- tetragonal PbPd₂Dy₂ in P4/mbm: DFT-r2SCAN (remark: 4f moments left out) magnetization M 0.0 μ_B/atom
- Y3Rh in Pnma: DFT-PBE mass per unit volume 5.64 g/cm³, decomposition energy ΔEd (compound minus competing phases) -6 meV/atom, atomisation energy per atom 5.08 eV atom⁻¹, total density of states (TDOS) at EF 1.30 per eV per atom
- PbCuO2 in Imma: DFT-r2SCAN calculated min. direct gap 1.17 eV
- orthorhombic Na₂Si₂O₅ in Ccc2: DFT-HSE06 calculated bandgap 6.2 eV
- NaBaNiH3 in P63/mmc: DFT-r2SCAN E_form -0.4 eV atom⁻¹
- InPS4 in I-4: DFT-r2SCAN E_form -0.5 eV atom⁻¹
- Ruddlesden–Popper Sr3Ti2O7 in I4/mmm: DFT-HSE06 calculated min. direct gap 3.73 eV
- tetragonal Rh₃Co₇Fe₈ in P4/mbm: DFT-r2SCAN mass per unit volume 8.96 g/cm³, decomposition energy ΔEd (compound minus competing phases) 15 meV/atom, atomisation energy per atom 5.00 eV atom⁻¹, total density of states (TDOS) at EF 0.52 per eV per atom
- monoclinic CrSiP₂ in C2: DFT-r2SCAN magnetization M 0.0 μ_B/atom
- monoclinic Bi₂O₂Se in C2/m: r2SCAN+D4 calculated bandgap 1.2 eV
- monoclinic ScNaF₄ in P2/c: DFT-r2SCAN E_form -3.8 eV atom⁻¹
- monoclinic Co₅Na₃O₁₀ in C2/m: the learned potential PET-OMATPES, at its own relaxed structure and not DFT's volume V after geometry optimisation with a machine-learned force field 10.37 Å3/atom, MLFF-predicted E_form after MLFF relaxation -1.440 eV atom⁻¹, ML-potential decomposition energy (negative if stable, all structures relaxed with the same potential) 28 meV/atom